Computed values

crystal, space group, system, method, remark, result
Ce2CuS4, I4/mmm, -, GGA-PBEsol, -, density of states N(E) averaged over approximately EF ± 0.2 eV 1.840 states/eV per atom; spin polarization P close to the Fermi level 94.41 %; maximum atom-resolved spin moment 0.769 μB
TiTaC2, P63mc, -, GGA-PBEsol, -, density of states N(E) averaged over approximately EF ± 0.2 eV 0.445 states/eV per atom
ordered Sn0.5Si1.5GeC, Cm, -1% biaxial strain parallel to (010), DFT-LDA, -, density of states N(E) averaged over approximately EF ± 0.2 eV 0.262 states/eV per atom
B2NSb, C2/m, -, vdW-DF-cx, doubtful, density of states N(E) averaged over approximately EF ± 0.2 eV 0.086 states/eV per atom
Pt3PdGe2Si2, Pm, +1.6% uniaxial strain parallel to [001], r²SCAN, -, density of states N(E) averaged over approximately EF ± 0.2 eV 0.245 states/eV per atom; strain energy Es 1.937 meV atom⁻¹; axial stress under uniaxial loading (tensile positive) 2.576 GPa
Co2ZrSi6, P-3m1, +1% biaxial strain in the (11-20) plane, GGA-PBE, -, density of states N(E) averaged over approximately EF ± 0.2 eV 0.304 states/eV per atom; strain energy Es 2.344 meV atom⁻¹; average in-plane stress (σxx + σyy)/2 (tensile > 0) 2.599 GPa
ordered CdS0.5Se0.5, P4/mmm, -, GGA-PBE, doubtful, density of states N(E) averaged over approximately EF ± 0.2 eV 0.098 states/eV per atom
ordered Sn0.375Ge0.625, Cm, sheared by +4.5% between the [010] and [100] axes, RPBE, -, density of states N(E) averaged over approximately EF ± 0.2 eV 0.138 states/eV per atom; strain energy Es 4.559 meV atom⁻¹; τ_shear 1.046 GPa
PbGa, I-4m2, -, RPBE, -, density of states N(E) averaged over approximately EF ± 0.2 eV 0.591 states/eV per atom; mean magnitude of the group velocity on the Fermi surface 10.23 10⁵ m/s
Fe5Rh4Ni, P4/m, -, GGA-PBEsol, -, density of states N(E) averaged over approximately EF ± 0.2 eV 1.157 states/eV per atom; spin polarization P close to the Fermi level -79.34 %; maximum atom-resolved spin moment 3.195 μB
MnFe2Co, Pmmm, "-2.25% strain along the [100] axis, no transverse cell relaxation", GGA-PBEsol, -, density of states N(E) averaged over approximately EF ± 0.2 eV 0.928 states/eV per atom; mean magnitude of the group velocity on the Fermi surface 2.595 10⁵ m/s; spin polarization P close to the Fermi level 54.47 %; maximum atom-resolved spin moment 2.474 μB; strain energy Es 5.616 meV atom⁻¹; axial stress under uniaxial loading (tensile positive) -7.698 GPa
NbS2 (niobium disulfide), P63/mmc, -, GFN1-xTB (tight binding), -, density of states N(E) averaged over approximately EF ± 0.2 eV 1.383 states/eV per atom
AuIn, Pm-3m, -, GGA-PBE, -, density of states N(E) averaged over approximately EF ± 0.2 eV 0.434 states/eV per atom; mean magnitude of the group velocity on the Fermi surface 10.76 10⁵ m/s; single-crystal elastic constant C11 63.85 GPa; single-crystal elastic constant C12 63.10 GPa; single-crystal elastic constant C44 -10.45 GPa
NbCoSi2, P4/mmm, -, GGA-PBEsol, -, density of states N(E) averaged over approximately EF ± 0.2 eV 0.651 states/eV per atom; mean magnitude of the group velocity on the Fermi surface 2.661 10⁵ m/s
BiTe, R-3m, -, GGA-PBEsol, -, density of states N(E) averaged over approximately EF ± 0.2 eV 0.641 states/eV per atom
face-centered cubic lead, -, -, DFT-LDA, -, density of states N(E) averaged over approximately EF ± 0.2 eV 0.464 states/eV per atom; mean magnitude of the group velocity on the Fermi surface 15.23 10⁵ m/s
SrAl2Si2, P-3m1, -, GGA-PBEsol, -, density of states N(E) averaged over approximately EF ± 0.2 eV 0.150 states/eV per atom
A15 Cr3Ge, -, -, GGA-PBEsol, -, density of states N(E) averaged over approximately EF ± 0.2 eV 0.746 states/eV per atom
TiPdGe, P-62m, "-3% strain along the [11-20] axis, no transverse cell relaxation", AM05, -, density of states N(E) averaged over approximately EF ± 0.2 eV 0.484 states/eV per atom
HfGa8, I4/mmm, -, r²SCAN, -, density of states N(E) averaged over approximately EF ± 0.2 eV 0.475 states/eV per atom
MnP-type nickel monosilicide, Pnma, +3% biaxial strain parallel to (001), r²SCAN, -, density of states N(E) averaged over approximately EF ± 0.2 eV 0.248 states/eV per atom; average in-plane stress (σxx + σyy)/2 (tensile > 0) 8.632 GPa
PdCuAuSn, Pmm2, "-3.6% (100) biaxial strain, out-of-plane dimension fixed", r²SCAN, -, density of states N(E) averaged over approximately EF ± 0.2 eV 0.311 states/eV per atom; strain energy Es 44.35 meV atom⁻¹; average in-plane stress (σxx + σyy)/2 (tensile > 0) -13.04 GPa
YHF, F-43m, external pressure of 12 GPa, GGA-PBE, -, density of states N(E) averaged over approximately EF ± 0.2 eV 0.377 states/eV per atom; mean magnitude of the group velocity on the Fermi surface 4.669 10⁵ m/s
Sr2TiNbO6, P4/mmm, -, SCAN, -, density of states N(E) averaged over approximately EF ± 0.2 eV 0.196 states/eV per atom
VSnSe2S2, P3m1, -4.5% uniaxial strain parallel to [1-100], optB88-vdW, -, density of states N(E) averaged over approximately EF ± 0.2 eV 0.320 states/eV per atom; spin polarization P close to the Fermi level 67.88 %; maximum atom-resolved spin moment 1.181 μB
MoSbBr, P-6m2, -, r2SCAN+rVV10, -, density of states N(E) averaged over approximately EF ± 0.2 eV 0.902 states/eV per atom
HfNb4C5, R-3m, -1.2% biaxial strain parallel to (0001), GGA-PBE, doubtful, density of states N(E) averaged over approximately EF ± 0.2 eV 0.276 states/eV per atom
BiAlSb2Te6, R3m, +1.6% biaxial strain parallel to (0001), rev-vdW-DF2, -, density of states N(E) averaged over approximately EF ± 0.2 eV 0.046 states/eV per atom; strain energy Es 3.186 meV atom⁻¹; average in-plane stress (σxx + σyy)/2 (tensile > 0) 0.985 GPa
WVS2Te2, P-6m2, -, rev-vdW-DF2, -, density of states N(E) averaged over approximately EF ± 0.2 eV 0.431 states/eV per atom; spin polarization P close to the Fermi level -26.83 %; maximum atom-resolved spin moment 0.682 μB
Ti2WSi2Ge4, C2, +1.6% uniaxial strain parallel to [010], r²SCAN, -, density of states N(E) averaged over approximately EF ± 0.2 eV 0.286 states/eV per atom; strain energy Es 3.158 meV atom⁻¹; axial stress under uniaxial loading (tensile positive) 4.256 GPa
Ti2IrPdSi4, Pm, -0.75% uniaxial strain along [010], r²SCAN, -, density of states N(E) averaged over approximately EF ± 0.2 eV 0.496 states/eV per atom; strain energy Es 0.313 meV atom⁻¹; axial stress under uniaxial loading (tensile positive) -0.829 GPa
TiSi2-type titanium digermanide, -, -1.5% biaxial strain parallel to (001), DFT-LDA, -, density of states N(E) averaged over approximately EF ± 0.2 eV 0.378 states/eV per atom